Simulation summary

According to r2SCAN+rVV10, one triplet O2 molecule in Y2Si2O7 in non-crystalline form (at one cell's bottleneck, in a ring of 2 Y, 4 Si and 6 O atoms, centred 1.34 Å from the nearest atom of the undisturbed glass, closest contact O to O 2.39 Å) (remark: a learned potential made the glass; bonds of the glass change; the search can miss sites where the gas takes an electron or reacts; a lower path may be missing) has a hop length of 2.0 Å, a max net atomic shift over the hop (glass atoms only) of 1.3 Å, a barrier height of that single hop above the higher of its two minima, at coarser numerical settings of 0.03 eV and a migration energy Em for that individual jump from its deeper side, computed with coarser settings of 0.97 eV.

According to r2SCAN+rVV10, m-ZrO2(001) with 7.5 bridging OH nm⁻², after Br substitution of 0.9 OH nm⁻² (1.07 nm² surface cell) has a ΔV_vac relative to the unmodified surface, referenced to the bulk-like potential in the slab interior of 0.40 eV.

At the r2SCAN on HSE06 geometries level, a lanthanum-on-hafnium substitution paired with an interstitial hydrogen atom in HfSiO4 [I41/amd, tetragonal] (charge -1, spin 1/2, about C1 symmetry, nucleus: Hf with 8 O at 2.10 to 2.40 Å, 4.07 Å from the atom with the most spin) (remark: this charge is never the stable one) shows a spin density integrated over the atom's Voronoi cell of 0.011 electrons.

According to DFT-r2SCAN, interstitial hydrogen in amorphous indium–gallium–tin–zinc oxide, In:Ga:Sn:Zn = 2:1:1:2 (mean over O sites whose first shell is 1 In + 2 Sn) (remark: a learned potential made the glass; not checked against measurements) has a relative site energy versus the average O site (q = +1) of 0.16 eV.

At the harmonic transition-state theory on RPBE//rev-vdW-DF2 level, H loss from adsorbed (CH3)2NNH2 to give CH3N(CH2)NH2* and H* on Mo(110) after preadsorption of 2.3 C5H5 per nm² (surface cell area 1.75 nm²) (remark: may be too fast, as any rise to the separated fragments isn't counted; the reactant is unbound in this method, so this means little) shows a 200 °C forward rate constant, log10(k/s⁻¹) of 6.5, a 300 °C forward rate constant, log10(k/s⁻¹) of 7.5 and a 400 °C forward rate constant, log10(k/s⁻¹) of 8.3.

At the DFT-r2SCAN level, an O atom (bonded to 1 Ga and 2 Zn; 2.85 Å from the defect) at an O vacancy holding one H (charge -1; as H on metal; the missing O was bonded to 1 Ga and 3 Zn; nearest metals Ga at 1.8 Å, Zn at 2.1 Å, Zn at 2.2 Å, Zn at 2.8 Å and Zn at 3.2 Å) in amorphous Ga-Zn mixed oxide with a molar Ga-to-Zn ratio of 1:2 (remark: such values missed their lab check; a learned potential made the glass; metals trap two of the electrons, and in HSE06 such forms are almost never as stable as charge +1) shows a nuclear quadrupole coupling constant C_Q of ¹⁷O of 5.71 MHz and an electric field gradient asymmetry parameter of 0.32.

According to LAK on r2SCAN geometries, an In atom (bonded to 6 O; 2.54 Å from the defect) at interstitial H (charge -1; as a hydroxyl; nearest metals Zn at 2.4 Å, In at 2.4 Å, Zn at 2.4 Å, In at 2.5 Å and Zn at 2.9 Å) in amorphous In-Ga-Zn oxide (In:Ga:Zn = 5:1:6) (remark: such values missed their lab check, which had only other elements; a learned potential made the glass; the structure isn't a minimum in HSE06; it may ionize in a larger cell; metals trap two of the electrons, and in HSE06 such forms are almost never as stable as charge +1) has a nuclear quadrupole interaction constant C_Q(¹¹⁵In) of 191 MHz.

At the DFT-r2SCAN level, ZnS [F-43m] (in tension along [111], other stresses relaxed) shows a Young's modulus E in the linear elastic regime of 126 GPa.

According to r2SCAN+rVV10, OH adsorbed on an amorphous Si3N4 surface carrying 4.3 F and 4.3 NH per nm² (adsorbed without dissociation, 0.86/nm²) (remark: not checked against measurements; one small patch, and a learned potential made the glass; the surface is metastable, as it has a lower form; a bond of the surface opens) has an E_slab+ads − E_slab − E_ads,free of -3.09 eV.

According to rev-vdW-DF2, SiH2Cl2 adsorbed on the Si-terminated NiSi2(111) surface precovered with 15.6 Si atoms/nm² (surface cell area 1.15 nm²) (remark: this method missed its lab check on clean surfaces) has a chemisorption or physisorption energy (negative if bound) of -0.31 eV and a change in E_ads with respect to the pristine surface (positive = less strongly bound) of 0.04 eV.

At the DFT-HSE06 level, carbon on the silicon site paired with a chlorine-on-carbon substitution in 4H-SiC (C at the h site, Si at the k site, total moment 1 μB for q = +2 and 0 μB for q = +1, metastable geometry for q = +2) (remark: such values missed their lab check) shows a full width at half maximum of the emission band at 0 K for electron capture at charge +2 of 0.34 eV and a FWHM at 0 K of the luminescence from hole capture by a centre of charge +1 of 0.56 eV.

According to r2SCAN+rVV10, a short-circuited NiAl/PbTiO3/NiAl (001) heterostructure with Ni-terminated NiAl and with PbTiO3 in the tetragonal P4mm phase (TiO2-terminated bottom, PbO-terminated top, 16 cation monolayers, CsCl-prototype NiAl electrodes strained to match the film, abrupt single-domain supercell, polarization pointing toward the top electrode, plane 1 at the interface the polarization points away from) (remark: not checked against measurements) has a mean net Bader charge on the cations of cation layer 7 of 2.29 e, a mean net Bader charge on the cations of cation layer 8 of 1.43 e, a mean net Bader charge on the cations of cation layer 9 of 2.29 e, a mean net Bader charge on the cations of cation layer 10 of 1.43 e, a mean net Bader charge on the cations of cation layer 11 of 2.29 e and a mean net Bader charge on the cations of cation layer 12 of 1.43 e.

At the LAK on r2SCAN geometries level, an O atom (neighbours Zn at 1.95 Å (which has 4 O), In at 2.11 Å (5 O), In at 2.15 Å (5 O); 2.57 Å from the defect) at interstitial H (charge -1; as H on metal; nearest metals In at 1.8 Å, In at 2.3 Å, In at 2.7 Å, In at 3.0 Å and Ga at 3.2 Å) in amorphous oxide with a metal composition of In:Ga:Zn = 3:1:1 (remark: such values missed their lab check; a learned potential made the glass; usually not the lowest form at this charge) shows a nuclear quadrupole coupling constant C_Q of ¹⁷O of 3.83 MHz and an electric field gradient asymmetry parameter of 0.87.

At the r2SCAN with a full core hole level, an O atom (neighbours Zn at 1.98 Å (which has 4 O), In at 2.15 Å (4 O), In at 2.20 Å (5 O), In at 2.42 Å (6 O)) in InGaZnO4 (amorphous, low density, 5.24 g/cm³) (quenched structure 5 without defects, reorganized into a lower-energy form, spectrum broadened by 1 eV, energy scale aligned using the measured ZnO peak) (remark: not checked against measurements; a learned potential made the glass) shows an O K-edge absorption cross section at the 1st of 3 peaks of 0.95 Mb, a peak absorption cross section at the oxygen K edge (2nd peak out of 3) of 1.03 Mb and an O K-edge absorption cross section at the 3rd of 3 peaks of 0.42 Mb.

At the DFT-PBEsol level, Ti_Si at the (111) twin boundary of MnP-type NiSi (solute concentration at the boundary of 1 atom/1.14 nm²) (remark: not checked against measurements; the cut leaves faces that lie above the crystal's plain ones) shows a solute-induced change in the work of separation per solute atom in the Rice-Wang model, solute staying where cleavage leaves it (negative = embrittling) of -0.22 eV.

At the r2SCAN molecular dynamics level, one impact of a neutral 25 eV Ar atom on α-quartz SiO2(0001) with 9.7 geminal silanols per nm², after adding 2.8 HCl per nm² (incident along the normal, on a line that passes 1.88 Å from Cl 2.1 Å above the top and 0.48 Å from H 0.6 Å above the top, slab at 0 K) (remark: not checked against measurements; the total energy wasn't well conserved; one trajectory, not a mean) shows an outgoing kinetic energy of the scattered argon projectile of 0.79 eV, a final-to-initial energy ratio of scattered Ar of 3.2 %, a kinetic energy of the HCl (loose before the impact) ejected from the front (the lower of its 2 distinct values) of 0.43 eV, a kinetic energy of the HCl (loose before the impact) ejected from the front (the higher of its 2 distinct values) of 1.52 eV, a rotational and vibrational kinetic energy of the HCl (loose before the impact) ejected from the front (as it comes clear, the lower of its 2 distinct values) of 0.05 eV and a rotational and vibrational kinetic energy of the HCl (loose before the impact) ejected from the front (as it comes clear, the higher of its 2 distinct values) of 0.35 eV.

According to rev-vdW-DF2, a SnS2 layer stacked antiparallel on GaS and sliding from the AbbA BaC to the AbbA CbA configuration (atomic planes listed from the bottom, A/B/C for anions, layers strained to share one in-plane unit cell) (remark: not checked against measurements) has a peak interlayer shear stress (out of AbbA CbA stacking) of 344 MPa.

According to optB88-vdW//rev-vdW-DF2, the reaction chd* → cyclo[CH2CHCHCHCHCH]* + H* on Ru(0001) precovered with 0.6 cymene per nm² (1.59 nm² cell, chd: 1,3-cyclohexadiene, cymene: p-cymene) (remark: the same calculation in rev-vdW-DF2 missed its lab check on clean surfaces' barriers) has an intrinsic activation energy of the surface step, from the adsorbed reactant of 0.05 eV.

According to TASK, the oxygen vacancy with an added hydrogen atom near the interface of orthorhombic Hf0.5Zr0.5O2(100) deposited on amorphous SiO2 (distance from interface 1 into the amorphous SiO2: 5.7 Å) (remark: one site in one model; shallow levels aren't counted; the passivant doesn't stay bonded at the defect; includes a wider rearrangement of the stack) has a most stable charge state for EF at the valence band maximum of orthorhombic Hf0.5Zr0.5O2 of 3 e and a lowest-formation-energy charge state at the CBM of orthorhombic Hf0.5Zr0.5O2 of -1 e.

At the DFT-r2SCAN level, a fluorine-on-tellurium substitution in cadmium telluride CdTe (charge +1, C2v symmetry, local vibrational mode: the highest of 2, an asymmetric Cd-F-Cd stretch) shows a harmonic wavenumber of 338 cm-1 and a harmonic vibrational frequency (64-site supercell, single k-point) of 339 cm-1.

At the LAK on r2SCAN geometries level, an O atom (bonded to 4 In; 2.48 Å from the defect) at an O vacancy (charge 0; the missing O was bonded to 3 In and 1 Zn; nearest metals In at 1.6 Å, Zn at 1.8 Å, In at 2.0 Å, In at 2.9 Å and In at 3.7 Å) in amorphous In-Zn mixed oxide with a molar In-to-Zn ratio of 2:1 (remark: such values missed their lab check; a learned potential made the glass; includes a lasting rearrangement of the glass) shows a nuclear quadrupole coupling constant C_Q of ¹⁷O of -1.85 MHz.

At the G0W0@ωB97X-D3(BJ)//ωB97X-D3(BJ) level, gaseous FeCl2(CO)3 (name: tricarbonyldichloroiron) (remark: not checked against measurements; a ground state's spin is unsure) shows an IE of occupied level 13, numbered from the top with degenerate levels merged of 13.7 eV, an IE of occupied level 14, numbered from the top with degenerate levels merged of 14.3 eV, an IE of occupied level 15, numbered from the top with degenerate levels merged of 15.5 eV, an IE of occupied level 16, numbered from the top with degenerate levels merged of 16.1 eV, an IE of occupied level 17, numbered from the top with degenerate levels merged of 16.8 eV and an IE of occupied level 18, numbered from the top with degenerate levels merged of 17.2 eV.

According to HSE06-D3(BJ)//r2SCAN+rVV10, the etch step Cl2(g) → Cl (on its neighbour Ge) + Cl (on the site's own Ge), with the surface's Ge-Ge (the named bond) parted (the first reaction of Cl2 near the Ge-Ge chain bond of (*Ge)(*GeF)GeF2; once the site has reacted with 1 F2) on Ge(110) with one F on each top Ge atom (1.36 nm² surface cell) (remark: r2SCAN+rVV10 missed its lab check on barriers; another bond may react more easily) has an activation energy Ea, referenced to the adsorbed state of 0.67 eV, an ETS − E_separated reactants of 0.37 eV, a barrier height for the reverse reaction of 2.66 eV and an effective barrier, defined as the largest rise from any state to a later state of 0.67 eV.

At the HSE06 on r2SCAN+rVV10 geometries level, zb-GaN:Be,Ti with Be on 16.7% and Ti on 16.7% of cation sites (zero external stress, random alloy modelled by one Ga32Be8Ti8N48 SQS) (remark: this method missed its lab check) shows a calculated energy band gap (counting any defect levels) of 3.27 eV.